DFT results

## fluorinated monoclinic HfO2(-111), with 18.3 F per nm², recoil ejection of F from the surface, kick along the outward normal to the F atom, which has 1 F-Hf bond to the surface and is outermost, 1.31 nm² cell at 0 K
DFT (r2SCAN) results
remark: not checked against measurements
frozen-atom removal energy (to take neutral F far away with every atom frozen): 7.15 eV